First-principles data

Crystal; System; Method; Remark; Result
breakup of surface-bound HCOOH into adsorbed HCO and OH fragments on the (0001) face of ruthenium already carrying 2.9 PF₃ per square nanometer; slab cell with a surface area of 1.02 nm²; r2SCAN+rVV10//rev-vdW-DF2; the same calculation in rev-vdW-DF2 missed its lab check on clean surfaces' barriers; "activation energy from the adsorbed reactant 0.38 eV; reverse barrier referenced to the products adsorbed separately 0.90 eV; ETS(covered) − ETS(clean), both relative to the gas phase 0.03 eV"
gas-phase ligand exchange Ru(CH3)Cp(CO)2 + GeH4 → RuHCp(CO)2 + GeH3CH3; -; PW6B95-D3(BJ)//ωB97X-D3(BJ); not checked against measurements; ΔH of reaction at 298 K -54.0 kJ mol⁻¹
alpha-Al₂O₃; nickel in an interstitial position, charge +2, spin 1, about S6 symmetry, nucleus: Ni with 6 O at 1.97 Å and 2 Al at 2.24 Å, part of the defect and with the most spin; PBEsol on HSE06 geometries; "transition-metal guests' couplings missed their lab check; the orbital term is left out, and may be large"; dipolar hyperfine parameter T for ⁶¹Ni (A∥ = A_iso + 2T) 4.97 MHz
SiO₂(101) (α-cristobalite, 4.9 single silanols/nm²); "band of the antisymmetric Ir-C stretch of CH bonded to two C and Ir (mixed with the rock of CH2 bonded to two C; the lower in wavenumber of 2 such; one mode per cell) at the reacting site after the step O-H* + Ir(EtCp)(cod) → O-Ir(cod)* + EtCpH (cod = 1,5-cyclooctadiene), 1.6 nm² per periodic cell"; rev-vdW-DF2; "not checked against measurements; the product may have lower forms"; surface-normal component of the infrared intensity per cell 0.3 km/mol
(011̄2)-oriented InF₃ surface; ligand transfer F* + HI → I* + HF, which hands I to a top In atom (originally bonded to 6 F), 1.17 nm² slab cell; HSE06-D3(BJ)//r2SCAN+rVV10; r2SCAN+rVV10 missed its lab check on barriers; "intrinsic activation energy (relative to the adsorbed reactant) 0.20 eV; transition-state energy relative to the separated reactants -0.20 eV; reverse activation barrier relative to the adsorbed products 1.03 eV"
amorphous SiO₂/monolayer MoS₂ stack; "S vacancy (charge -1; spin moment 1 μB; 1.5 Å into the monolayer MoS2 from the interface; nearest its centre are S at 0.7 Å, Mo at 2.2 Å and Mo at 2.4 Å) in a stack"; PBEsol on HSE06+D3(BJ) geometries; "atoms' shifts narrowly missed their lab check; one small model of the interface; includes a wider rearrangement of the stack; atoms move off their sites"; "defect-induced S 2p BE shift in the initial-state approximation (one atom, 4.2 Å from the defect center) -0.35 eV; defect-induced Mo 3d BE shift in the initial-state approximation (one atom, 4.3 Å from the defect center) -0.21 eV; defect-induced S 2p BE shift in the initial-state approximation (one atom, 4.4 Å from the defect center) -0.32 eV; defect-induced Mo 3d BE shift in the initial-state approximation (one atom, 4.5 Å from the defect center) -0.17 eV"
beta-Ga₂O₃; chlorine substitutional on oxygen complexed with a calcium substitutional on gallium, ground-state structure at each charge state q; hybrid DFT (HSE06); "the supercell may bias an open shell's anisotropy; not checked against measurements"; "strain derivative of the defect formation energy, dE_f/dε, for biaxial tension in the (001) plane, q = +1, EF at the VBM -317 meV/%; strain derivative of the defect formation energy under uniaxial tension along [100], charge state +1, Fermi level at the VBM -64 meV/%"
zb-ZnS(110) with one H₂S per outermost Zn, 1/3 dissociated into SH + H; "C atom (in C2H5Zn; bonded to 3 H and C) of the adsorbed product of the step S-H* + ZnEt2 → S-ZnEt* + C2H6, 0.82 nm⁻² coverage"; r2SCAN+rVV10; "the surface is metastable, as it has a lower form; the product may have lower forms"; "minimum bond distance r_min(C–H) 1.09 Å; longest C–H bond 1.10 Å; carbon–carbon bond length 1.53 Å; z − z(top heavy atom of the adsorbate-free surface) 3.0 Å"